DFT results

When a Si dangling bond (backed by two Si and one Ge, a centre of the Pb family) near the interface of SiO2 on Si0.75Ge0.25(001) strained to Si (0.9 Å into the Si0.75Ge0.25 from interface 1, total charge +1, reaction: Si-H + H on an anion → bare Si + H2) is calculated with HISS (remark: one path at one site in one model; an end point may not be fully relaxed; the same calculation in HSE06 missed its lab check), the energy of the transition state relative to the neutral dangling bond alone, H2 in the gas and a hole at the valence edge of Si0.75Ge0.25 is 0.27 eV and the energy of the final state relative to the neutral dangling bond alone, H2 in the gas and a hole at the valence edge of Si0.75Ge0.25 is 0.16 eV.